Simulation summary

ThRh2Au (P4/mmm, no. 123) was studied in DFT-r2SCAN, where its density equals 14.43 g/cm³, its energy above competing phases equals -79 meV/atom, its cohesive energy equals 5.84 eV/atom and its states at Fermi level equals 0.55 per eV per atom.
Within DFT-r2SCAN, BaPdAs (P-6m2, no. 187) is found to have a density of 6.73 g/cm³, an energy above competing phases of -43 meV/atom, a cohesive energy of 4.07 eV/atom and a states at Fermi level of 0.48 per eV per atom.
HfTaFe4 (P-3m1) was studied in r²SCAN+rVV10, where its density equals 11.65 g/cm³, its energy above competing phases equals 14 meV/atom, its cohesive energy equals 5.95 eV/atom and its states at Fermi level equals 0.70 per eV per atom.
Within DFT-r2SCAN, sulvanite-type copper vanadium telluride is found to have a density of 6.06 g/cm³, an energy above competing phases of -49 meV/atom and a cohesive energy of 3.48 eV/atom.
Tb5Ru2Te2 (Cmce, no. 64) was studied in DFT-r2SCAN, where its density equals 8.84 g/cm³, its energy above competing phases equals 18 meV/atom and its states at Fermi level equals 0.42 per eV per atom.
Within DFT-r2SCAN, YCrB4 (Pbam, no. 55) (non-spin-polarized) is found to have a density of 5.25 g/cm³ and a cohesive energy of 6.06 eV/atom. Measurements on YCrB4 (YCrB4 type, Pbam) find a density of 5.14 g/cm³.
Within PBE0, NaErF4 (sodium erbium tetrafluoride) (I41/amd, no. 141) is found to have a density of 5.72 g/cm³ and an energy above competing phases of -34 meV/atom.
Within DFT-PBEsol, Ni3C (R-3c) is found to have a density of 8.24 g/cm³, an energy above competing phases of 15 meV/atom and a states at Fermi level of 0.71 per eV per atom. As measured, Ni3C (trigonal, R-3c) has a density of 7.957 g/cm³.
Within r²SCAN+U, Mg8Mn3O11 (R-3m) is found to have a density of 4.14 g/cm³ and an energy above competing phases of 14 meV/atom.
Within DFT-r2SCAN, Hf5O2 (C2/c, no. 15) is found to have a density of 13.49 g/cm³, an energy above competing phases of 16 meV/atom, a cohesive energy of 7.07 eV/atom and a states at Fermi level of 0.26 per eV per atom.
KPd4F12 (Im-3, no. 204) was studied in DFT-r2SCAN, where its density equals 4.60 g/cm³, its energy above competing phases equals 49 meV/atom, its cohesive energy equals 3.28 eV/atom and its states at Fermi level equals 0.23 per eV per atom.
Within DFT-r2SCAN, Bi12TiO20 (I23, no. 197) is found to have a density of 8.96 g/cm³, an energy above competing phases of -8 meV/atom and a cohesive energy of 4.18 eV/atom. In experiments on it, the density is 9.1 g/cm³ (sillenite, single crystal, pycnometry).
BaSr3Mn4O12 (P-6m2) was studied in r²SCAN+U, where its density equals 5.64 g/cm³ and its energy above competing phases equals 15 meV/atom.
AcGaN (R-3m, no. 166) was studied in r²SCAN+rVV10, where its density equals 8.23 g/cm³, its energy above competing phases equals -22 meV/atom, its cohesive energy equals 4.98 eV/atom and its states at Fermi level equals 0.05 per eV per atom.
Within r²SCAN+rVV10, Hf6ON (R-3, no. 148) is found to have a density of 13.38 g/cm³, an energy above competing phases of 0 meV/atom, a cohesive energy of 7.27 eV/atom and a states at Fermi level of 0.36 per eV per atom.
Within DFT-r2SCAN, Hf2CdC (P63/mmc, no. 194) is found to have a density of 11.40 g/cm³, a cohesive energy of 5.99 eV/atom and a states at Fermi level of 0.381 per eV per atom.